We ran r2SCAN+rVV10 on polar o-Hf0.25Zr0.75O2 with 6.25% of the cations replaced by Ce (stress-free, one quasi-random Zr23Hf7Ce2O64 cell) (remark: not checked against measurements) and found that its polycrystalline bulk modulus in the Hill approximation is 212 GPa and its VRH shear modulus is 107 GPa. We ran r²SCAN on polar orthorhombic (Pca21) Hf0.75Zr0.25O2 with La on 12.5% of the cation sites and compensating vacancies on 3.12% of the O sites (stress-free, one quasi-random Hf21Zr7La4O62 cell) (remark: not checked against measurements; uncertain, as one strain is very soft) and found that its polycrystalline bulk modulus in the Hill approximation is 195 GPa and its VRH shear modulus is 61 GPa. We ran HSE on polar o-ZrO2 with 6.25% of the cations replaced by Ce (stress-free, one quasi-random Zr30Ce2O64 cell) (remark: not checked against measurements) and found that its polycrystalline bulk modulus in the Hill approximation is 206 GPa and its VRH shear modulus is 104 GPa. We ran DFT-LDA on ZrO2 (polar orthorhombic Pca2₁) doped with La on 6.25% of the cation sublattice and charge-balanced by vacancies on 1.56% of O sites (stress-free, one quasi-random Zr30La2O63 cell) (remark: not checked against measurements) and found that its polycrystalline bulk modulus in the Hill approximation is 209 GPa and its VRH shear modulus is 98 GPa. We ran r2SCAN+rVV10 on tetragonal P42/nmc HfO2 with Ni substituting 6.25% of the cation sites and charge-compensating vacancies on 3.12% of the O sites (stress-free, one quasi-random Hf30Ni2O62 cell) (remark: not checked against measurements; the tetragonal cell is distorted, and is tetragonal only on average) and found that its polycrystalline bulk modulus in the Hill approximation is 189 GPa and its VRH shear modulus is 79 GPa. We ran r²SCAN on ZrO2 (polar orthorhombic Pca2₁) doped with Fe on 12.5% of the cation sublattice and charge-balanced by vacancies on 3.12% of O sites (stress-free, one quasi-random Zr28Fe4O62 cell) (remark: not checked against measurements; the polar phase is strongly distorted) and found that its polycrystalline bulk modulus in the Hill approximation is 177 GPa and its VRH shear modulus is 79 GPa. We ran r²SCAN on polar orthorhombic (Pca21) ZrO2 with Y on 6.25% of the cation sites, Ti on 3.12% of the cation sites and compensating vacancies on 1.56% of the O sites (stress-free, one quasi-random Zr29Y2TiO63 cell) (remark: not checked against measurements; uncertain, as one strain is very soft) and found that its polycrystalline bulk modulus in the Hill approximation is 188 GPa and its VRH shear modulus is 94 GPa. We ran r²SCAN on Gd- and Nb-codoped o-ZrO2 (Pca2₁), Gd at 3.12% and Nb at 3.12% of the cation sublattice (stress-free, one quasi-random Zr30GdNbO64 cell) (remark: not checked against measurements) and found that its polycrystalline bulk modulus in the Hill approximation is 198 GPa and its VRH shear modulus is 103 GPa. We ran r2SCAN+rVV10 on polar orthorhombic (Pca21) Hf0.5Zr0.5O2 with La on 3.12% of the cation sites, Y on 3.12% of the cation sites and compensating vacancies on 1.56% of the O sites (stress-free, one quasi-random Hf15Zr15LaYO63 cell) (remark: not checked against measurements) and found that its polycrystalline bulk modulus in the Hill approximation is 207 GPa and its VRH shear modulus is 106 GPa. We ran r2SCAN+rVV10 on monoclinic P21/c ZrO2 co-doped with Ba (3.12%) and Ta (6.25%) on the cation sublattice (stress-free, one quasi-random Zr29Ta2BaO64 cell) (remark: not checked against measurements) and found that its polycrystalline bulk modulus in the Hill approximation is 162 GPa and its VRH shear modulus is 90 GPa. When polar orthorhombic (Pca21) HfO2 with Ti on 18.8% of the cation sites (stress-free, one quasi-random Hf26Ti6O64 cell) is calculated with HSE (remark: not checked against measurements; uncertain, as one strain is very soft), the polycrystalline bulk modulus in the Hill approximation is 76 GPa and the VRH shear modulus is 66 GPa. When HfO2 (polar orthorhombic Pca2₁) doped with Er on 6.25% of the cation sublattice and charge-balanced by vacancies on 1.56% of O sites (stress-free, one quasi-random Hf30Er2O63 cell) is calculated with r²SCAN (remark: not checked against measurements), the polycrystalline bulk modulus in the Hill approximation is 214 GPa and the VRH shear modulus is 108 GPa. When P42/nmc-phase HfO2 with 12.5% W cation substitution compensated by vacancies on 6.25% of the cation sites (stress-free, one quasi-random Hf26W4O64 cell) is calculated with r2SCAN+rVV10 (remark: not checked against measurements; the tetragonal cell is distorted, and is tetragonal only on average), the polycrystalline bulk modulus in the Hill approximation is 199 GPa and the VRH shear modulus is 75 GPa. We ran DFT-LDA on Y–Ga co-doped polar o-phase Hf0.5Zr0.5O2 (Pca2_1) with Y on 6.25% and Ga on 6.25% of cation sites, compensated by vacancies on 3.12% of O sites (stress-free, one quasi-random Hf14Zr14Y2Ga2O62 cell) (remark: not checked against measurements) and found that its polycrystalline bulk modulus in the Hill approximation is 211 GPa and its VRH shear modulus is 85 GPa. When HfO2 (polar orthorhombic Pca2₁) doped with Sm on 18.8% of the cation sublattice and charge-balanced by vacancies on 4.69% of O sites (stress-free, one quasi-random Hf26Sm6O61 cell) is calculated with HSE (remark: not checked against measurements; the polar phase is strongly distorted), the polycrystalline bulk modulus in the Hill approximation is 200 GPa and the VRH shear modulus is 89 GPa. When Hf0.5Zr0.5O2 (polar orthorhombic Pca2₁) doped with Co on 3.12% of the cation sublattice and charge-balanced by vacancies on 1.56% of O sites (stress-free, one quasi-random Zr16Hf15CoO63 cell) is calculated with DFT-LDA (remark: not checked against measurements; the gap is narrow, which makes responses unsure), the polycrystalline bulk modulus in the Hill approximation is 219 GPa and the VRH shear modulus is 106 GPa. When Hf0.5Zr0.5O2 (polar orthorhombic Pca2₁) doped with La on 6.25% of the cation sublattice and charge-balanced by vacancies on 1.56% of O sites (stress-free, one quasi-random Hf15Zr15La2O63 cell) is calculated with HSE (remark: not checked against measurements), the polycrystalline bulk modulus in the Hill approximation is 197 GPa and the VRH shear modulus is 100 GPa. When Y–Ce co-doped polar o-phase ZrO2 (Pca2_1) with Y on 12.5% and Ce on 6.25% of cation sites, compensated by vacancies on 3.12% of O sites (stress-free, one quasi-random Zr26Y4Ce2O62 cell) is calculated with r²SCAN (remark: not checked against measurements; the polar phase is strongly distorted), the polycrystalline bulk modulus in the Hill approximation is 190 GPa and the VRH shear modulus is 84 GPa. We ran GGA-PBEsol on Hf0.5Zr0.5O2 (polar orthorhombic Pca2₁) doped with Yb on 18.8% of the cation sublattice and charge-balanced by vacancies on 4.69% of O sites (stress-free, one quasi-random Hf13Zr13Yb6O61 cell) (remark: not checked against measurements; the polar phase is strongly distorted) and found that its polycrystalline bulk modulus in the Hill approximation is 206 GPa and its VRH shear modulus is 85 GPa. When monoclinic (P21/c) HfO2 with Al on 6.25% and Si on 3.12% of cation sites and compensating vacancies on 1.56% of O sites (stress-free, one quasi-random Hf29Al2SiO63 cell) is calculated with r2SCAN+rVV10 (remark: not checked against measurements), the polycrystalline bulk modulus in the Hill approximation is 209 GPa and the VRH shear modulus is 91 GPa. We ran HSE on Hf0.5Zr0.5O2 (polar orthorhombic Pca2₁) doped with Ga on 12.5% of the cation sublattice and charge-balanced by vacancies on 3.12% of O sites (stress-free, one quasi-random Hf14Zr14Ga4O62 cell) (remark: not checked against measurements; the polar phase is strongly distorted) and found that its polycrystalline bulk modulus in the Hill approximation is 181 GPa and its VRH shear modulus is 82 GPa. We ran r2SCAN+rVV10 on monoclinic ZrO2 (P21/c) with La on 6.25% of its metal sites, 1.56% of its O sites vacant as charge compensation and an extra 3.12% vacant without it (stress-free, one quasi-random Zr30La2O61 cell) (remark: not checked against measurements) and found that its polycrystalline bulk modulus in the Hill approximation is 147 GPa and its VRH shear modulus is 84 GPa. We ran r2SCAN+rVV10 on monoclinic P21/c ZrO2 with 18.8% cation-site Sc doping and 4.69% of O sites vacant for charge compensation (stress-free, one quasi-random Zr26Sc6O61 cell) (remark: not checked against measurements) and found that its polycrystalline bulk modulus in the Hill approximation is 187 GPa and its VRH shear modulus is 86 GPa. We ran r²SCAN on polar orthorhombic ZrO2 (space group Pca2_1) with 3.12% of the cations replaced by Ga and 1.56% of the anions replaced by F (stress-free, one quasi-random Zr31GaO63F cell) (remark: not checked against measurements) and found that its polycrystalline bulk modulus in the Hill approximation is 197 GPa and its VRH shear modulus is 101 GPa.